DFT results

Compound  Symmetry  Case  Theory  ²⁷Al nuclear quadrupole coupling constant (NQCC) [MHz]  Integrated spin magnetization in the atom's Voronoi volume [electrons]
wurtzite AlN  P63mc  S on N's site next to S on N's site, charge -1, spin 1/2, about Cs symmetry, nucleus: Al with 4 N at 1.86 to 1.89 Å, 4.96 Å from the atom with the most spin, mean of 2 alike  DD-PBE0 on HSE06 geometries  -1.84  0.009